First-principles data

[PET-OMAD-S (machine-learned potential)] WSc2B6 (space group P6/mmm) (remark: without LO-TO splitting): highest Γ-point phonon frequency = 880 cm^-1
[DFT-r2SCAN] SnPtBaGe2 (space group I4mm): intrinsic resistivity at 300 K = 18 uOhm cm
[DFT-r2SCAN] ZrTiClF5 (space group I4mm) (remark: not the ground state): mean atomic volume = 19 Å³ per atom
[DFT-PBEsol] NbMo (space group C2/m): electronic DOS in a window of about ±0.2 eV centered on the Fermi energy = 0.630 states/eV per atom, Voigt–Reuss–Hill shear modulus = 85.65 GPa, E_Hill = 228.7 GPa, Drude ħω_p (rms average over x, y and z) = 7.454 eV, product of resistivity and electron mean free path, averaged over directions = 7.081 10⁻¹⁶ Ω m², polycrystalline Poisson's ratio ν (Hill average) = 0.335
[SG4] Li2ZnBrCl3 (space group Cm): CBM effective mass = 0.43 m₀
[DFT-r2SCAN] stannite SnHgCu2Se4, +4.5% shear strain between [001] and [110]: mean NN distance = 2.468 Å, shortest Se–neighbor distance in the first coordination shell = 2.413 Å, distance from Se to its farthest first-shell neighbor = 2.696 Å
[r2SCAN+SOC] SnZrTiC (space group P-6m2): mean atomic volume = 16 Å³ per atom
[PET-OMAD-S (machine-learned potential)] VWSiGe3 (space group Amm2): E_form = -0.2 eV atom⁻¹
[DFT-PBEsol] Cu2Ru2YC (space group P4/mmm) (remark: without LO-TO splitting): highest Γ-point phonon frequency = 519 cm^-1
[PET-OMat-S (machine-learned potential)] TiPS (space group Immm): E_form = -1.0 eV atom⁻¹
[DFT-PBEsol] B4NPAs2 (space group P-4m2) (remark: doubtful: the gap is so narrow that the bands may be inverted): hole eff. mass (directional harmonic avg.) = 0.275 m₀
[DFT-HSE06] Ba2CaTaO6 (space group C2/m): theoretical band gap = 0.0 eV
[DFT (LDA)] Mo3TaTi2 (space group Cmmm), -1% uniaxial strain along [100]: electronic DOS in a window of about ±0.2 eV centered on the Fermi energy = 1.409 states/eV per atom, E_strain = 0.360 meV per atom, σ (uniaxial, tension positive) = -0.665 GPa
[DFT-HSE06] SnTiTe2Se2 (space group C2): theoretical band gap = 0.7 eV
[r2SCAN+rVV10] GeSc2SeTe3 (space group R3m): mean atomic volume = 29 Å³ per atom
[DFT-r2SCAN] SiC (space group C2/m): maximum phonon frequency at Γ (simulation cell) = 941.8 cm^-1
[DFT-HSE06] V2AlC MAX phase (space group P63/mmc), -2% uniaxial strain along [11-20]: theoretical band gap = 0.0 eV; vs expt.: unstrained V2AlC (MAX phase, P63/mmc): band gap = 0 eV (a metal, no gap)
[DFT-r2SCAN] ordered Mg0.5Zn0.5O (space group P4/mmm), 3 + 3 superlattice: mean atomic volume = 10 Å³ per atom
[DFT-HSE06] Ga2In2S5Se (space group C2), -3% uniaxial strain along [100]: theoretical band gap = 1.1 eV
[r2SCAN+D4] Bi3Cs3Se5S (space group Cm) (remark: doubtful: it includes the strain energy of another functional's geometry): mixing enthalpy with respect to R3m CsBiSe2 and R3m CsBiS2 = 1.645 meV per atom
[rev-vdW-DF2] Ga4Pt2ZrHf (space group Amm2): electronic DOS in a window of about ±0.4 eV centered on the Fermi energy = 0.390 states/eV per atom
[PET-MAD-S 1.6 (machine-learned potential)] La6Te4SO (space group C2/m), at 8 GPa: mean atomic volume = 27 Å³ per atom
[TPSS] TiRuRhAl (space group P4mm): E_form = -0.9 eV atom⁻¹
[DFT-PBEsol] BaAu3Ga2 (space group P6/mmm), on the lattice of BaPd3Ga2: electronic DOS in a window of about ±0.2 eV centered on the Fermi energy = 0.466 states/eV per atom, Drude ħω_p (rms average over x, y and z) = 5.424 eV, intraband plasma energy for polarisation parallel to the basal plane = 4.229 eV, intraband plasma energy for polarisation parallel to the c axis = 7.245 eV, product of resistivity and electron mean free path, averaged over directions = 12.79 10⁻¹⁶ Ω m², bulk resistivity × MFP, basal plane = 16.26 10⁻¹⁶ Ω m²